Compound	Symmetry	System	Theory	Remark	Net spin on the atom (in its Voronoi cell) [electrons]
diamond cubic Si	Fd-3m	interstitial Ta, charge +1, spin 1, about C3v symmetry, nucleus: Si with 4 Si at 2.33 to 2.46 Å and 1 Ta at 2.44 Å, 2.44 Å from the atom with the most spin	DD-PBE0 on HSE06 geometries	the ground state is unsure; sensitive to the k-mesh	0.044